First-principles data

1. InGaZnO4 in the amorphous phase, In atom (bonded to 6 O; 3.56 Å from the defect) at an O vacancy (charge 0; the missing O was bonded to 1 In, 1 Ga and 2 Zn; nearest metals In at 1.7 Å, Ga at 1.7 Å, Zn at 2.4 Å, Zn at 2.8 Å and In at 3.6 Å): HSE06 on r2SCAN geometries (remark: such values missed their lab check, which had only other elements; a learned potential made the glass) ¹¹⁵In C_Q -143 MHz